DFT-r2SCAN gives Ag₂In₂AsF (space group P4mm) (at a pressure of 10 GPa) a volume of 17.8 Å^3/atom.
DFT-PBE gives ordered PtGe₀.₂₅Si₀.₇₅ (space group Pmc2₁) a volume of 15.8 Å^3/atom.